crystal & case & theory & remark & enthalpy relative to the separated reactants at 298 K [kJ/mol] \\
\hline
pre-reaction complex of the gas-phase protolysis Ti(CH3)Cl3 + H2O2 → Ti(CH3)(OOH)Cl2 + HCl & singlet & PBE0-D3(BJ)//ωB97X-D3(BJ) & not checked against measurements & -36.3 \\
post-reactive complex for WH3Cl2 + SiH4 → WH4Cl + SiH3Cl (ligand exchange, gas phase) & doublet & ωB97M-V//ωB97X-D3(BJ) & not checked against measurements; strong spin-orbit coupling is left out & -17.6 \\
product complex of the gas-phase protolysis InCp + CH3SH → In(CH3S) + CpH & singlet & ωB97M-V//ωB97X-D3(BJ) & not checked against measurements & 20.2 \\
the reactant complex of the gas-phase protolysis NbCl2F3 + HCl → NbCl3F2 + HF & singlet & PW6B95-D3(BJ)//ωB97X-D3(BJ) & not checked against measurements & -17.1 \\